Calculated properties

1. YRhP (yttrium rhodium phosphide) (P-6m2, #187): r2SCAN meta-GGA Y 4d electron count per atom (filled states) 1.9, occupied Y 4d band center relative to the Fermi level -2.81 eV, Rh 4d electron count per atom (filled states) 8.4, occupied Rh 4d band center relative to the Fermi level -2.72 eV, P 3p electron count per atom (filled states) 3.7, occupied P 3p band center relative to the Fermi level -3.88 eV
2. Gd2ReO5 (gadolinium rhenium oxide) (P4/n, #85): r2SCAN meta-GGA O 2p electron count per atom (filled states) 4.9, occupied O 2p band center relative to the valence band maximum -3.53 eV
3. Zr-Ti-Nb compound ZrTi3Nb (C2/m, #12): r2SCAN meta-GGA Zr 4d electron count per atom (filled states) 3.2, occupied Zr 4d band center relative to the Fermi level -1.38 eV, Ti 3d electron count per atom (filled states) 2.9, occupied Ti 3d band center relative to the Fermi level -1.19 eV, Nb 4d electron count per atom (filled states) 4.5, occupied Nb 4d band center relative to the Fermi level -1.59 eV
4. Ti-Fe-Sn compound Ti3Fe8Sn (R3m, #160): r2SCAN meta-GGA Sn 5p electron count per atom (filled states) 3.3, occupied Sn 5p band center relative to the Fermi level -3.98 eV